First-principles data

According to HISS, Sn on Ga's site with added H near the interface of amorphous SiO2 on amorphous InGaZnO4 (model 2) (3.9 Å into the amorphous InGaZnO4 from interface 1) (remark: one site in one model; shallow levels aren't counted) has a stable charge state across the a-InGaZnO4 band gap of 2 e.